WV (Cmme), using the TaW cell parameters; OFR2; D(E) averaged from about 0.2 eV below to about 0.2 eV above E_F: 1.107 states/eV per atom; mean Fermi velocity ⟨v_F⟩: 3.566 10⁵ m/s
Al2Ir3Sc (P4/mmm); rSCAN; D(E) averaged from about 0.2 eV below to about 0.2 eV above E_F: 0.271 states/eV per atom
Zn2Au2LuMg (P-3m1); HSE06; D(E) averaged from about 0.2 eV below to about 0.2 eV above E_F: 0.343 states/eV per atom
Ag2RuZr (P4/mmm); LDA+SOC; D(E) averaged from about 0.2 eV below to about 0.2 eV above E_F: 0.148 states/eV per atom
CsCl-type CoSi (Pm-3m), -1.5% biaxial strain in the (001) plane; MVS; D(E) averaged from about 0.2 eV below to about 0.2 eV above E_F: 0.561 states/eV per atom; mean Fermi velocity ⟨v_F⟩: 2.752 10⁵ m/s; spin polarization near E_F: -61.86 %; maximum local spin moment: 0.764 Bohr magnetons
damiaoite (In2Pt), -1.2% isotropic strain within the (111) plane; r2SCAN-L; D(E) averaged from about 0.2 eV below to about 0.2 eV above E_F: 0.387 states/eV per atom; mean Fermi velocity ⟨v_F⟩: 11.16 10⁵ m/s; E(ε) − E(0): 3.319 meV atom⁻¹; mean in-plane stress (negative in compression): -1.466 GPa
PdAu2 (I4/mmm); vdW-DF3-opt2; D(E) averaged from about 0.2 eV below to about 0.2 eV above E_F: 0.289 states/eV per atom; mean Fermi velocity ⟨v_F⟩: 9.392 10⁵ m/s
CuPdYMg (F-43m); HSE06; D(E) averaged from about 0.2 eV below to about 0.2 eV above E_F: 0.527 states/eV per atom; mean Fermi velocity ⟨v_F⟩: 7.302 10⁵ m/s
ordered SnSi1.5Ge0.5C2 (R3m), at 1.5 gigapascals; HSEsol; D(E) averaged from about 0.2 eV below to about 0.2 eV above E_F: 0.085 states/eV per atom
ScZrF6 (Fm-3m); HSE06; D(E) averaged from about 0.2 eV below to about 0.2 eV above E_F: 0.547 states/eV per atom; Hill shear modulus: 27.74 GPa; aggregate Young's modulus Y (VRH): 75.69 GPa; C11: 244.3 GPa; C12: 17.56 GPa; C44: 4.56 GPa
MoTi3Si2 (Cmmm); r²SCAN; D(E) averaged from about 0.2 eV below to about 0.2 eV above E_F: 0.801 states/eV per atom
SnPdMgLi (F-43m); r²SCAN; D(E) averaged from about 0.2 eV below to about 0.2 eV above E_F: 0.258 states/eV per atom; mean Fermi velocity ⟨v_F⟩: 10.20 10⁵ m/s; Drude plasma energy ħω_p averaged over directions: 6.539 eV; product of resistivity and electron mean free path, averaged over directions: 12.06 10⁻¹⁶ Ω m²
AlRh3La2 (R-3m); OFR2; D(E) averaged from about 0.2 eV below to about 0.2 eV above E_F: 0.396 states/eV per atom
MoNbS3Se (P3m1), uniaxial strain ∥ [11-20]: +1.5%; SCAN+rVV10; D(E) averaged from about 0.2 eV below to about 0.2 eV above E_F: 0.479 states/eV per atom; E(ε) − E(0): 2.271 meV atom⁻¹; uniaxial stress (tension positive): 2.314 GPa
CrNb6 (C2/m), uniaxial strain ∥ [100]: +1%; optB86b-vdW; D(E) averaged from about 0.2 eV below to about 0.2 eV above E_F: 1.295 states/eV per atom
Ga4BaSi3 (P4/mmm); AM05; D(E) averaged from about 0.2 eV below to about 0.2 eV above E_F: 0.324 states/eV per atom